| Compound | Symmetry | System | Functional | Result |
|---|---|---|---|---|
| Ti2CSe2 | No. 139 | - | r²SCAN+rVV10 | near-Fermi-level density of states (DOS, window half-width ≈ 0.2 eV) 0.389 states/eV per atom |
| Ba2CuCrF8 | Fmmm | -0.75% biaxial strain in the (100) plane | PBE | largest local spin magnetic moment μ_spin 3.461 μ_B; energy relative to the unstrained structure 0.778 meV per atom; mean in-plane stress σ_∥ (positive = tensile) -0.706 GPa |
| Pt2Ni2GeSi3 | No. 99 | +2% biaxial strain in the (001) plane, other dimensions held | r2SCAN | near-Fermi-level density of states (DOS, window half-width ≈ 0.2 eV) 0.265 states/eV per atom |
| CsKNiF4 | P4/mmm | - | PBE+U | volume per atom 17.7 Å^3/atom |